Crystal, System, Theory, Remark, Barrier height from the adsorbed reactant to the transition state [eV], Reverse activation barrier from the separately adsorbed products [eV], "Transition-state destabilization relative to the clean surface, both energies referenced to the gas (positive = less stable) [eV]"
"loss of one H atom from adsorbed CH3OH to the Mo(321) surface, leaving CH2OH* and H*, at a CH2CHCH2 precoverage of 2.7 per nm²", A = 1.11 nm², rev-vdW-DF2, "this method missed its lab check on clean surfaces' barriers; the layer rearranges into a higher form than its reference, and a lower one may exist", 0.69, 1.25, 0.32